Calculated properties

- B27 titanium monosilicide: SevenNet-l3i5 (machine-learned potential) atomic volume 14.9 A^3/atom
- Ga₂CS (space group #160), selenium dopant on a sulfur site, 1/7 substitution: HSE06@PBE calculated largest Eg near the Fermi energy 1.659 eV, calculated E_gap (HOMO-LUMO) 1.659 eV
- Y₂CoGa₈ (space group #123), neutral vacant gallium site (site 3 of 3), 33-atom supercell, referenced to the pure elements: r²SCAN (remark: doubtful: it includes the strain energy of another functional's geometry) formation enthalpy 1.05 eV
- Al2TeSe (space group P63mc), P substituting for Se, 1 in 8: HSEsol (remark: doubtful) total magnetic moment per cell 0.500 μB, largest local magnetic moment (spin contribution) 0.107 μB
- WMoB₄ (space group #160), neutral vacant boron site (site 3 of 4), 24-atom supercell, referenced to the pure elements: SevenNet-0 (machine-learned potential) formation enthalpy 0.44 eV
- ThGeSe (space group #139), neutral vacant thorium site, 30-atom supercell, referenced to the pure elements: LAK (remark: doubtful: it includes the strain energy of another functional's geometry) formation enthalpy 4.95 eV
- TiMoN (space group I-4m2): PET-OMAD-S (machine-learned potential) atomic volume 11.7 A^3/atom
- perovskite calcium ruthenium trioxide(100) surface, 5.5 Å thick film: r²SCAN surface energy per unit area 1.39 J m-2
- CdHgS₂(100) surface (space group #31), 8.3 Å thick film: HSE06@PBE IP 6.52 eV
- InGaSbAs(112̄0) surface (space group #160), 8.6 Å thick film: PBE (remark: doubtful: it includes the strain energy of another functional's geometry) surface energy per unit area 0.46 J m-2
- TlIn₂P₃(112̄0) surface (space group #156), 6.3 Å thick film: HSEsol calculated lowest direct bandgap 1.546 eV
- Ga₂AlAs₃ (space group #156), neutral aluminum antisite on the gallium site (site 2 of 4), calculated in a cell of 36 atoms: PBE0@PBE calculated largest Eg near the Fermi energy 1.934 eV, calculated E_gap (HOMO-LUMO) 1.934 eV
- SrCaGe(001) surface (space group #62), 4.6 Å thick film: PBE IP 2.18 eV
- TaNbP4 (space group Cm): PBEsol atomic volume 15.6 A^3/atom
- TaNbCN (space group Pmm2), neutral H interstitial, 32-atom cell, from the pure elements: PET-OMat-S (machine-learned potential) formation enthalpy 0.33 eV
- NbZrCN(110) surface (space group #123), 9.0 Å thick film: PBEsol surface energy per unit area 1.65 J m-2